First-principles data

[rev-vdW-DF2//r2SCAN+rVV10] clean TiN(100) surface, reaction [C8H17O3P]H* + MoCl5 → [C8H17O3P]MoCl4* + HCl at a full inhibitor layer of octylphosphonic acid (bound by OctPO3H2 → PC8H18O3* + ½ H2; 5.0 per nm²), supercell area of 1.78 nm² (remark: not checked against measurements): reaction energy before product desorption, relative to the separated reactants = -0.40 eV, reaction energy from the separated reactants to the separated products = 0.23 eV
[RPBE//r2SCAN+rVV10] bare Pt(111) surface, reaction Ru(cymene)(chd) → C16H21Ru* + H* (by C-H scission; Ru(cymene)(chd) = (1,3-cyclohexadiene)(p-cymene)ruthenium), supercell area of 1.07 nm² (remark: not checked against measurements; its electronic state is in doubt): reaction energy before product desorption, relative to the separated reactants = 1.32 eV
[optB88-vdW//r2SCAN+rVV10] bare Cu(110) surface, reaction RuO4 → RuO3* + O*, supercell area of 1.08 nm² (remark: not checked against measurements): energy change from isolated reactants to adsorbed products, surface annealed = -3.79 eV
[optB88-vdW//r2SCAN+rVV10] amorphous HfO2 with 6.7 OH per nm², reaction [C2H3O2]* + Hf(NO3)4 → NO3* + [C2H3O2]Hf(NO3)3* at a full inhibitor layer of acetic acid (bound by AcOH + OH* → C2H3O2* + H2O; 6.7 per nm²), less one molecule per cell,, 1.19 nm² cell (remark: not checked against measurements; one patch of a glass that a learned potential made): reaction energy before product desorption, relative to the separated reactants = -0.68 eV
[rev-vdW-DF2//r2SCAN+rVV10] hydroxylated monoclinic ZrO2(-111) with 4.5 bridging OH nm⁻², reaction C2H5O* + H2O → EtOH + OH* at a full inhibitor layer of ethanol (bound by EtOH + OH* → C2H5O* + H2O; 4.5 per nm²), supercell area of 1.33 nm² (remark: r2SCAN+rVV10 missed its lab check on layers' densities and losses): reaction energy before product desorption, relative to the separated reactants = -0.29 eV
[ωB97M-V//r2SCAN+rVV10] hydroxylated wurtzite ZnO(0001), with 5.6 bridging OH per nm², reaction HfCl4 → HfCl3* + Cl* at a full inhibitor layer of (dimethylamino)trimethylsilane (bound by SiMe3(NMe2) + H* → SiC3H9* + C2H7N; 2.8 per nm²), 1.44 nm² cell (remark: not checked against measurements; a product has no bond to the surface, and might desorb; a surface atom is drawn up, over an unknown barrier; the polar slab has an unscreened field): reaction energy before product desorption, relative to the separated reactants = -0.76 eV
[r2SCAN+rVV10] bare Mo(110) surface, reaction [C12H28NSi]* + MoCl5 → Cl* + [C12H28NSi]MoCl4* at a full inhibitor layer of (dimethylamino)dimethyl(octyl)silane (bound by SiMe2(nOct)(NMe2) → SiC12H28N* + ½ H2; 2.6 per nm²), supercell area of 1.54 nm² (remark: not checked against measurements): reaction energy before product desorption, relative to the separated reactants = -2.06 eV
[optB88-vdW//r2SCAN+rVV10] amorphous InGaZnO4 with 6.9 OH per nm², reaction O-H* + Hf(MeCp)2Me(OMe) → O-Hf(MeCp)2(OMe)* + CH4 (Hf(MeCp)2Me(OMe) = methoxo(methyl)bis(methylcyclopentadienyl)hafnium), 1.16 nm² cell (remark: not checked against measurements; one patch of a glass that a learned potential made; the slab has a lower form): reaction energy before product desorption, relative to the separated reactants = -2.74 eV, reaction energy from the separated reactants to the separated products = -2.62 eV, E_des of the gaseous product = 0.12 eV
[r2SCAN+rVV10] bare W(110) surface, reaction C2H5S* + H2 → EtSH + H* at a full inhibitor layer of ethanethiol (bound by EtSH → C2H5S* + ½ H2; 6.1 per nm²), supercell area of 1.48 nm² (remark: this method missed its lab check on layers' densities and losses): reaction energy from the separated reactants to the separated products = 1.51 eV
[HSE06-D3(BJ)//r2SCAN+rVV10] Mo native oxide, modeled as a-MoO3 with 4.1 OH/nm², reaction O-H* + Ru(EtCp)(dmpd) → O-Ru(EtCp)* + Hdmpd (Ru(EtCp)(dmpd) = (2,4-dimethylpentadienyl)(ethylcyclopentadienyl)ruthenium), supercell area of 1.46 nm² (remark: not checked against measurements; one patch of a glass that a learned potential made): reaction energy from the separated reactants to the separated products = -0.52 eV
[rev-vdW-DF2//r2SCAN+rVV10] clean RuO2(110) surface, reaction Hf(NMe2)4 → C8H23HfN4* + H* (by C-H scission; Hf(NMe2)4 = tetrakis(dimethylamido)hafnium), supercell area of 1.18 nm² (remark: not checked against measurements; its electronic state is in doubt; r2SCAN+rVV10's magnetism here may be an artefact): reaction energy before product desorption, relative to the separated reactants = -4.30 eV
[HSE06-D3(BJ)//r2SCAN+rVV10] native oxide of tungsten, modeled as amorphous WO3 with 4.1 OH per nm², reaction O-H* + Mo(cht)(CO)3 → O-Mo(CO)3(cht·H)* (Mo(cht)(CO)3 = tricarbonyl(cycloheptatriene)molybdenum), supercell area of 1.46 nm² (remark: not checked against measurements; one patch of a glass that a learned potential made): energy change from isolated reactants to adsorbed products, surface annealed = -1.36 eV